Formula, Symmetry, Case, Method, Computed band-gap energy [eV]
TiIn, P4/mmm, on the lattice of MnIn, hybrid DFT (HSE06), 0.00